First-principles data

DFT-r2SCAN run on NbCaSi2O7 in C2 finished: magnetic Curie temperature = 9.0 K, T_MF = 12 K, Weiss temperature θ_W = 12 K, magnon bandwidth = 11 meV, stiffness constant D in the magnon dispersion E = Dq² = 29 meV Å², A_ex = 0.09 pJ/m
DFT-r2SCAN run on Ta4CrMn in P4/mmm finished: magnetic Curie temperature = 67 K, T_MF = 104 K, Weiss temperature θ_W = 104 K, magnon bandwidth = 271 meV
r²SCAN+U run on WTl2F6 in P21/c finished: magnetic Curie temperature = 0.37 K, T_MF = 0.55 K, Weiss temperature θ_W = 0.55 K, magnon bandwidth = 0.30 meV, stiffness constant D in the magnon dispersion E = Dq² = 0.62 meV Å², A_ex = 0.00 pJ/m
DFT-r2SCAN run on RhCr5 in P4/mmm (remark: may be wrong, to judge by measurements) finished: magnetic Curie temperature = 2800 K, T_MF = 4150 K, Weiss temperature θ_W = -5310 K, magnon bandwidth = 932 meV